DFT results

- dimerized Si(100) (2×1) with a single H chemisorbed on every dimer atom, one impact of a neutral 15 eV Ar atom, straight down the normal, aimed 1.92 Å off the Si atom sitting 1.2 Å below the top and 0.14 Å off the Si atom sitting 2.5 Å below the top, slab at 0 K, depth measured downward from the host's highest atom, negative above: r2SCAN molecular dynamics (remark: one trajectory, not a mean) shortest projectile–atom distance in the 1.3 fs snapshot 3.03 angstrom, shortest projectile–atom distance in the 8.9 fs snapshot 2.81 angstrom, shortest projectile–atom distance in the 16.6 fs snapshot 2.77 angstrom, shortest projectile–atom distance in the 24.3 fs snapshot 2.79 angstrom, shortest projectile–atom distance in the 32.4 fs snapshot 2.40 angstrom, shortest projectile–atom distance in the 41.7 fs snapshot 2.04 angstrom
- amorphous InGaZnO_x (In/Ga/Zn molar ratio 10/1/1), In atom (bonded to 4 O and 1 H; to 5 O without the defect; 2.00 Å from the defect) at an O vacancy holding one H (charge +1; as H on metal; the missing O was bonded to 3 In and 1 Zn; nearest metals In at 2.2 Å, In at 2.3 Å, Zn at 2.7 Å, In at 2.7 Å and Zn at 3.6 Å): r²SCAN (remark: such values missed their lab check, which had only other elements; a learned potential made the glass) ¹¹⁵In quadrupolar coupling constant C_Q 140 MHz, EFG asymmetry parameter η 0.63
- a-InGaO (In:Ga = 1:1), O atom (bonded to 4 In at 2.16 to 2.27 Å), quenched structure 8, no defects: r2SCAN with semicore states (remark: such values missed their lab check; a learned potential made the glass) ¹⁷O C_Q 2.68 MHz
- a free-standing (001) film of 6 cation layers cut from tetragonal (P42/nmc) HfO2, indexed on a 3.6 × 3.6 × 5.2 Å cell, with 1 × (O replaced by 2 Cl) on each face per 25 Å² cell: r2SCAN on r2SCAN+rVV10 geometries (remark: not checked against measurements; it may have no barrier to the lower form; only metastable) surface energy (mean of both faces, relative to the crystal and free HCl and H2O at 0 K) 1.5 J m-2, formation energy relative to bulk monoclinic P21/c and gas-phase HCl and H$_{2}$O at 0 K 534.0 meV per cation, abs. face-to-face vacuum-level offset 0.00 eV
- α-quartz SiO$_{2}$, C–vacancy defect pair ($\mathrm{C_{Si}}$–$\mathrm{v_{O}}$), net spin moment: 0 μB for charge 0, 1 μB for charge -1, metastable defect configuration for charge 0: DD-r2SCAN (remark: it has rearranged away from the named sites; such values missed their lab check) full width at half maximum of the emission band at 0 K for electron capture at charge 0 0.71 eV, PL band width W(0 K) for hole capture by the -1 state 0.71 eV
- a-GaZnO (Ga:Zn = 2:1), O atom (bonded to 2 Ga and 1 Zn; 3.92 Å from the defect) at an O vacancy holding two H (charge 0; as two H on metals; the missing O was bonded to 2 Ga and 1 Zn; nearest metals Ga at 1.7 Å, Ga at 1.9 Å, Zn at 2.0 Å, Zn at 3.0 Å and Ga at 3.1 Å): LAK on r2SCAN geometries (remark: such values missed their lab check; a learned potential made the glass) ¹⁷O C_Q 3.11 MHz
- m-ZrO$_{2}$, Ge–Si defect pair ($\mathrm{Ge_{Zr}}$–$\mathrm{Si_{Zr}}$), charge 0, atom: Ge with 5 O at 1.82 to 1.95 Å, part of the defect: PBEsol ΔSCF on r2SCAN geometries (remark: such values missed their lab check) Ge 2p core-level shift with respect to Ge_Zr in the 0 charge state 0.04 eV
- beta-Ga2O3 in C2/m, interstitial H next to interstitial O, net spin 1 μB at charge +2 and 0 μB at charge +1: HISS (remark: the pair isn't bound at some charges; this method missed its lab check) transition level ε(+2/+1) measured from the VBM 1.41 eV, transition level ε(+2/+1) measured down from the CBM 3.98 eV
- the reaction Al(N(CH3)2)* → Al* + N(CH3)2* on Al/Cu-terminated θ-CuAl2(101): rev-vdW-DF2 d(Al–N) at the transition state for the bond being cleaved 2.95 angstrom, imaginary frequency of the transition state (magnitude, rigid slab) 50 1/cm, net adsorbate charge at the transition state from Bader analysis -0.40 e, ZPE difference between transition state and initial state -0.04 eV
- Bi-for-Ru substitution in amorphous Ru$_{80}$P$_{20}$, averaged over the different sites: r²SCAN (remark: not checked against measurements; a learned potential made the glass; some hops differ from the host atom's; sites were chosen for an easy hop of the host's atom) vacancy binding energy, E$_{b}$, with a neighbouring Ru vacancy (positive if attractive) 0.93 eV
- NO(ads) on Ni$_{2}$Al$_{3}$(10$\bar{1}$1) with Al termination: rev-vdW-DF2 (remark: this method missed its lab check) adsorption energy E$_{ads}$ (negative = bound) -4.17 eV, E$_{form}$ (ref. NH$_{3}$(g), H$_{2}$O(g), H$_{2}$(g)) 0.04 eV
- Ga vacancy near the Al$_{2}$O$_{3}$/As-terminated In$_{0.5}$Ga$_{0.5}$As(001) interface, depth 5.4 Å into In$_{0.5}$Ga$_{0.5}$As from interface 1 (top As-terminated In$_{0.5}$Ga$_{0.5}$As(001)/Al$_{2}$O$_{3}$ interface), bonded to 4 As: HSE06 (remark: one site in one model; one charge is only metastable; not converged with the cell's size; this method missed its lab check) -1/-2 CTL relative to the In$_{0.5}$Ga$_{0.5}$As VBM 0.60 eV, trap depth below the In$_{0.5}$Ga$_{0.5}$As conduction band edge, -1/-2 transition -0.08 eV, thermodynamic transition level ε(-1/-2) relative to the valence band maximum of amorphous Al$_{2}$O$_{3}$ 4.67 eV, trap depth below the conduction band of amorphous Al$_{2}$O$_{3}$, -1/-2 transition 0.77 eV
- the reaction SiH2I2* → SiH2I* + I* on Si-terminated tetragonal MoSi2(112) precovered with 9.7 CO per nm², 1.24 nm² cell: rev-vdW-DF2 (remark: the layer has a lower arrangement that the search missed; the barrier may be too high, as the path starts above the reactants' lowest state; the surface itself rearranges; counts from the reactant's rearranged layer; the top may be too high, as its layer is in a higher form than the reactant's; may include a further rebuilding of the surface) d(Si–I) at the transition state for the bond being cleaved 2.67 angstrom, imaginary frequency of the transition state (magnitude, rigid slab) 31 1/cm, net adsorbate charge at the transition state from Bader analysis 0.13 e, ZPE difference between transition state and initial state -0.02 eV
- gas-phase addition pathway from WOF$_{4}$ + HCOOH to W(HCOO)(OH)F$_{4}$: ωB97X-D3(BJ) (remark: a species has a lower isomer) q$_{Hirshfeld}$(W) in the product 0.94 e
- Co in P63/mmc, in tension along [2-1-10], other stresses relaxed: GGA-PBEsol true stress in tension at 1% strain 2.95 GPa, true stress in tension at 2.5% strain 6.74 GPa, true stress in tension at 5% strain 11.2 GPa, true stress in tension at 6.2% strain 12.4 GPa, true stress in tension at 7.5% strain 13.2 GPa, true stress in tension at 8.1% strain 13.3 GPa
- the reaction Mo(CH2CHCH2)Cp(CO)2* + O* → Mo(CH2CCH2)Cp(CO)2* + OH* on Mo(111): harmonic transition-state theory on RPBE//rev-vdW-DF2 common logarithm of the rate constant of the forward reaction in s⁻¹ per site, at 200 °C and unit coverages 0.5, common logarithm of the rate constant of the forward reaction in s⁻¹ per site, at 300 °C and unit coverages 3.0, common logarithm of the rate constant of the forward reaction in s⁻¹ per site, at 400 °C and unit coverages 4.7, log₁₀(k_−1/s⁻¹), reverse step, per site with θ = 1 for each reacting adsorbate, T = 300 °C 1.1
- interstitial O atom in the vicinity of the a-HfO$_{2}$/a-Al$_{2}$O$_{3}$ interface, on the a-Al$_{2}$O$_{3}$ side, 0.9 Å from interface 2, bonds: 2 O at charge +2, 2 Al and 2 Hf at charge -2: r²SCAN (remark: one site in one model; the defect moves or rebonds away from this site; not converged with the cell's size; its depth differs with its charge; the same calculation in HSE06 missed its lab check) effective correlation energy U_eff at charge state +1 -0.36 eV
- antipolar orthorhombic (Pbca) ZrO2 with Lu on 6.25% of the cation sites and compensating vacancies on 1.56% of the O sites, clamped to the polar phase's (111) plane at +2% biaxial strain, in its own lowest orientation, one quasi-random Zr30Lu2O63 cell: r2SCAN+rVV10 (remark: not checked against measurements) theoretical E$_{g}$ (counting any defect levels) 4.0 eV
- V_Si near the interface of Al$_{2}$O$_{3}$ on the 4H polytype of SiC, (0001) face, Al$_{2}$O$_{3}$ on Si-face 4H-SiC(0001), interface 1, 5.9 Å deep in the 4H-SiC, site with 4 C neighbours: HSE06 (remark: one site in one model; one charge is only metastable; this method missed its lab check) E(-3/-4) − E$_{V}$ in terms of the 4H-SiC valence band edge 3.17 eV, -3/-4 defect level measured down from the conduction-band bottom of 4H-SiC -0.04 eV, thermodynamic transition level ε(-3/-4) relative to the valence band maximum of amorphous Al$_{2}$O$_{3}$ 4.67 eV, trap depth below the conduction band of amorphous Al$_{2}$O$_{3}$, -3/-4 transition 0.77 eV
- amorphous In-Ga-Zn oxide (In:Ga:Zn = 5:1:3), Zn atom (bonded to 5 O; 3.73 Å from the defect) at an O vacancy holding one H (charge -1; as H on metal; the missing O was bonded to 2 In and 2 Zn; nearest metals Zn at 1.7 Å, Zn at 2.0 Å, In at 2.3 Å, In at 2.4 Å and Ga at 3.5 Å): HSE06 on r2SCAN geometries (remark: such values missed their lab check; a learned potential made the glass; it may ionize in a larger cell; metals trap two of the electrons, and in HSE06 such forms are almost never as stable as charge +1) zinc-67 quadrupolar coupling C_Q 18.8 MHz
- amorphous InGaZnO_x (In/Ga/Zn molar ratio 4/2/3), O atom (neighbours Ga at 1.93 Å (which has 4 O), In at 2.10 Å (3 O), In at 2.10 Å (5 O), Zn at 2.30 Å (5 O); 3.19 Å from the defect) at an O vacancy holding one H (charge 0; as H on metal; the missing O was bonded to 3 In and 1 Zn; nearest metals In at 1.9 Å, In at 2.4 Å, Zn at 2.5 Å, In at 2.6 Å and Zn at 3.6 Å): LAK on r2SCAN geometries (remark: not checked against measurements; a learned potential made the glass; it may ionize in a larger cell; this form is never the stable one in HSE06) ¹⁷O isotropic hyperfine coupling constant -59.7 MHz, ¹⁷O hyperfine tensor eigenvalue closest to zero -50.0 MHz, principal ¹⁷O hyperfine coupling constant of intermediate magnitude -50.3 MHz, oxygen-17 principal hyperfine parameter A of largest magnitude -78.8 MHz
- a-InGaZnO$_{4}$ (6.9 OH/nm²), O atom (in C2H7O3Sn; bonded to C and Sn, and to In of the surface) of the adsorbed product of the step O-Sn(OMe)3* + H2O → O-Sn(OH)(OMe)2* + MeOH (earlier: Sn(OMe)4 monomer binds at O-H and loses OMe as MeOH), adsorbed at an areal density of 0.86/nm²: HSE06 ΔSCF on r2SCAN+rVV10 geometries (remark: its lab check passed, but had no case like this; one small patch, and a learned potential made the glass; the surface is metastable, as it has a lower form; the product may have lower forms) BE(O 1s) relative to E$_{vac}$ of the surface prior to adsorption (single-line experimental calibration) 536.61 eV, O 1s chemical shift referenced to the substrate's own O 1s line 2.08 eV
- AlN, Ti at the Al position, μ$_{tot}$(q = 0) = 1 μB, μ$_{tot}$(q = -1) = 2 μB: HISS (remark: such values missed their lab check) reorganization energy in charge state 0, from the optimized geometry of charge state -1 0.90 eV, S$_{HR}$ in charge state 0, from the geometry of charge state -1 11, effective phonon energy ħΩ in charge state 0, along the 0/-1 configuration coordinate 79 meV, reorganization energy in charge state -1, from the optimized geometry of charge state 0 0.87 eV, S$_{HR}$ in charge state -1, from the geometry of charge state 0 11, effective phonon energy ħΩ in charge state -1, along the 0/-1 configuration coordinate 72 meV
- RuO$_{2}$ in P4$_{2}$/mnm, diffusion of interstitial He, top of the minimum-energy path for diffusion along [001], 4 O and 4 Ru in the coordination shell of He: r²SCAN (remark: run without spin, though r2SCAN would give the crystal moments; rough, from a coarse k-mesh) relaxation volume ΔV$_{rel}$ 2.6 Å³
- clean Ag(111), ordered monolayer of the amine C10H6F17N (R-NH2 → RNH2*, R = 1H,1H,2H,2H-perfluorodecyl), 2.78 molecules per square nanometre, with 1 in the computational cell: rev-vdW-DF2 total number of gauche linkages in the tails 0 per cell, mean number of adsorbate–substrate bonds 1 per molecule, bond distance between the adsorbate N and the surface Ag 2.46 angstrom
- clean CoO(100), reaction Co* + 2 HCl(g) + pyridine(g) → Co vacancy holding 2 H + CoCl2(py)(g) (py = pyridine) at a top Co atom (originally bonded to 5 O), lateral cell area of 1.42 nm²: r2SCAN+rVV10 (remark: not checked against measurements; a structure isn't fully relaxed) net reaction energy per atom removed -1.33 eV
- reactant complex (RC) of MoO2F2 + (CH3)2NNH2 → MoO2(CH3N(CH3)NH)F + HF, a gas-phase protolysis, spin multiplicity 1: ωB97X-D3(BJ) entropy minus the summed entropies of the isolated reactants, all at 1 bar and 298 K -185.3 J/(mol K), Σq_Hirshfeld (atoms of reactant 1) -0.25 e
- MgO, Al–vacancy defect pair ($\mathrm{Al_{Mg}}$–$\mathrm{v_{Mg}}$), charge +1, spin 1, about C2v symmetry, nucleus: Al with 6 O at 1.91 to 2.05 Å, part of the defect, 3.58 Å from the atom with the most spin: DD-PBE0 on HSE06 geometries (remark: the isotropic part lacks core polarization) ²⁷Al isotropic hyperfine coupling constant -0.63 MHz, b(²⁷Al) = (A$_{∥}$ − A$_{iso}$)/2 0.22 MHz
- InP in F-43m, Mg on In's site at the P core of the 90° Shockley partial, Burgers vector 1/6⟨112⟩, line along ⟨110⟩, glide plane (111), core structure: glide set, with the double-period reconstruction, one defect per 16.7 Å of line: r²SCAN nearest-neighbor distance of Mg at the dislocation core, charge state -1 2.53 angstrom, Löwdin atomic charge of Mg at the dislocation core (defect charge state -1) 1.43 e, distance from the dislocation core center to the most stable site, q = -1 1.1 angstrom, percentage excess in Voronoi volume, in the pristine core, at its preferred site in charge state -1 4.4 %
- a-InZnO (In:Zn = 1:3), O atom (neighbours Zn at 1.94 Å (which has 4 O), Zn at 1.96 Å (4 O), Zn at 2.01 Å (4 O), Zn at 2.01 Å (3 O); 2.4 Å from the defect) at an O vacancy (charge 0; the missing O was bonded to 2 In and 1 Zn; nearest metals Zn at 1.2 Å, In at 1.9 Å, In at 2.1 Å, Zn at 3.2 Å and Zn at 3.4 Å), convolved with a 1 eV broadening function, energies calibrated on the observed peak of ZnO: LAK with a full core hole on r2SCAN geometries (remark: not checked against measurements; a learned potential made the glass) X-ray absorption cross-section σ at O K-edge peak 1 of 4 1.17 Mb, O K-edge absorption cross section at the 2nd of 4 peaks 0.67 Mb, σ$_{abs}$ at the 3rd of 4 O K-edge peaks 0.53 Mb, O K-edge NEXAFS peak height (absolute cross section, 4th of 4 peaks) 0.45 Mb
- bare θ-TaN(0001), ending in Ta, surface Ta atom (bonded to 3 N, and to O of the adsorbate; level with the adsorbate-free surface's top heavy atom; one of 3 alike) beside reacted iPrOH (split into C3H7O (on Ta) and H (on Ta)), adsorbed at an areal density of 1.12/nm²: r2SCAN ΔSCF on r2SCAN+rVV10 geometries (remark: its lab check passed, but had no case like this; the surface is metastable, as it has a lower form; its calibration, in a metal, may not carry over; other products may be lower) BE(Ta 4f7/2) relative to the Fermi edge with single-line experimental calibration 22.89 eV
- H$_{3}$PO$_{4}$-driven Si-O bond rupture in SiF-O at a corner of the triangular prism Si$_{6}$O$_{9}$, along the edge between its two triangles, with H on the other corners, in water (cluster model of SiO$_{2}$), with 3 extra explicit water molecules and 1 M etchant, via an associative route: ωB97M-V/C-PCM//B3LYP-D4 (remark: this method missed its lab check; the change with temperature is unreliable; the vibrations don't confirm a saddle) log10 of the Eyring rate constant per bond (s⁻¹) at 80 °C and 1 M etchant 0.6, log10 of the Eyring rate constant per bond (s⁻¹) at 160 °C and 1 M etchant 0.8